DFT results

r²SCAN gives cubic Mg-Mo-Ru-Ir compound MgMoRuIr (#216) (in the MgTaRuIr lattice) a net magnetic moment of 0.19 μB per atom.
HSE gives orthorhombic W-Ru-Co-Ni compound WRuCoNi (#47) ((001)-plane biaxial strain: +3%) a net magnetic moment of 0.46 μB per atom.
vdW-DF2 predicts that cubic Ba$_{3}$GeN (#221) (remark: without LO-TO splitting) has a highest zone-center phonon frequency of 109 cm⁻¹.
HSE gives Ca2Mg2Au4AlGa (C222) a lowest optical phonon at the zone centre (negative if imaginary) of 44.35 cm⁻¹.